Calculated properties

monoclinic (P21/c) Hf0.5Zr0.5O2 with Si on 6.25% of the cation sites, clamped to the polar phase's (111) plane at +3% biaxial strain, in its own lowest orientation, one quasi-random Hf15Zr15Si2O64 cell | HSE06 on r2SCAN+rVV10 geometries (remark: not checked against measurements) | theoretical band gap (counting any defect levels): 5.43 eV